Calculated properties

When an O atom (bonded to H and C; donating an H bond to O) of intact adsorbed hexafluoroacetylacetone (enol) on wurtzite ZnO(10-10) fluorinated to 11.9 F/nm² (coverage 0.75 per nm²) is calculated with PBEsol ΔSCF on r2SCAN+rVV10 geometries (remark: not checked against measurements; the surface is metastable, as it has a lower form; at best metastable, as a reacted form is lower; a bond of the surface opens; less sure, as electrons probably drifted into a level that the hole pulls down), the core-level O 1s binding-energy shift (relative to O bonded to H and C in gaseous Hhfac) is 0.26 eV.
We ran r2SCAN ΔSCF on an O atom (neighbours Zn at 1.90 Å (which has 4 O), Zn at 1.91 Å (3 O), Zn at 1.94 Å (4 O), Zn at 2.07 Å (4 O); 3.23 Å from the defect) at an O vacancy holding two H (charge 0; as two H on metals; the missing O was bonded to 1 Ga and 3 Zn; nearest metals Ga at 1.8 Å, Zn at 2.0 Å, Zn at 2.7 Å, Zn at 2.8 Å and Zn at 3.1 Å) in amorphous Ga-Zn oxide (Ga:Zn = 1:5) (remark: not checked against measurements; a learned potential made the glass) and found that its core-level O 1s binding-energy shift (relative to its element's mean in the defect-free film) is 0.02 eV.
We ran r2SCAN ΔSCF on HSE06 geometries on an O atom (bonded to 3 Hf at 1.98 to 2.20 Å; 2.8 Å from the defect's centre; 4.6 Å into the amorphous HfO2 from the SiO2/HfO2 interface nearest the channel's upper face) at an O vacancy (charge 0; 3.5 Å into the amorphous HfO2 from the SiO2/HfO2 interface nearest the channel's upper face) in a stack of HfO2/SiO2 gate stack on Si(001) (remark: atoms' shifts narrowly missed their lab check; one small model of the interface; includes this model's interface dipole) and found that its core-level O 1s binding-energy shift (relative to the mean line inside the amorphous SiO2 on the channel's upper face without the defect) is -2.03 eV.
When an O atom (in C8H20N2OTa; bonded to H and Ta; accepting an H bond from O) of the adsorbed product of the step O-Ta(NtBu)(NEt2)2* + H2O → O-Ta(NtBu)(NEt2)(OH)* + HNEt2 (earlier: Ta(NtBu)(NEt2)3 binds at O-H and loses NEt2 as HNEt2) on hexagonal La2O3(0001) hydroxylated to 10.0 OH groups/nm² (coverage 0.83 per nm²) is calculated with HSE06 ΔSCF on r2SCAN+rVV10 geometries (remark: its lab check passed, but had no case like this; one of several forms of this termination; the surface is metastable, as it has a lower form; the substrate's O line converged slowly; the product may have lower forms; a little less sure, as it converged slowly), the core-level O 1s binding-energy shift (relative to the substrate's own line) is 3.34 eV.